DFT results

SnVWMoS8 (Cm)
functional: r2SCAN+D3(BJ)
mean bond length at the W site for 6-fold coordination: 2.424 Å
mean bond length at the Mo site for 6-fold coordination: 2.432 Å

NbMoW4CN5 (Pm)
functional: DFT-r2SCAN
mean bond length at the W site for 6-fold coordination: 2.185 Å
mean bond length at the Mo site for 6-fold coordination: 2.211 Å